{"formula": "HfZrAs2Te2", "sg": "Imm2", "xc": "r2SCAN", "formation energy per atom [eV/atom]": -1.0}
{"formula": "CaAg4Au", "sg": "F-43m", "xc": "r2SCAN", "formation energy per atom [eV/atom]": -0.2}
{"formula": "Ni3AlGe", "sg": "P-1", "xc": "r2SCAN", "formation energy per atom [eV/atom]": -0.3}
{"formula": "Mn2CoSn", "sg": "Imm2", "xc": "r2SCAN", "formation energy per atom [eV/atom]": 0.0}
{"formula": "C6H7BrN2O3Pb", "sg": "P21/c", "xc": "r²SCAN+rVV10", "formation energy per atom [eV/atom]": -0.5}
{"formula": "LiTbS2", "sg": "R-3m", "xc": "r2SCAN", "formation energy per atom [eV/atom]": -2.1}
{"formula": "Rh2NbIn", "sg": "I4/mmm", "xc": "r2SCAN", "formation energy per atom [eV/atom]": -0.5}
{"formula": "Bi2ZnFeO6", "sg": "P4mm", "xc": "r²SCAN+U", "formation energy per atom [eV/atom]": -1.4}